Calculated properties

Sn8Rh3Co (P422) by hybrid DFT (HSE06) -> atomic volume 19.0 Å^3/atom
Co3Pt2 (R-3m) by MACE-MPA-0 (machine-learned potential) -> lowest Γ-point phonon frequency excluding acoustic modes (imaginary reported as negative) 55.07 1/cm